A Sb atom (in C2H7NSSb; bonded to N and S, and to O of the surface) of the adsorbed product of the step O-Sb(NMe2)2* + H2S → O-Sb(NMe2)(SH)* + HNMe2 (earlier: Sb(NMe2)3 binds at O-H and loses NMe2 as HNMe2) on α-cristobalite SiO2 (101) with silanol number αOH = 4.9 nm⁻² (single silanols) (coverage 0.61 per nm²) was studied in HSE06 ΔSCF on r2SCAN+rVV10 geometries (remark: its lab check passed, but had no case like this; its calibration, in a metal, may not carry over; the product may have lower forms; less sure, as electrons probably drifted into a level that the hole pulls down), where its core-level Sb 3d5/2 binding energy (from the vacuum level of the adsorbate-free surface, calibrated to one measured line) equals 536.03 eV.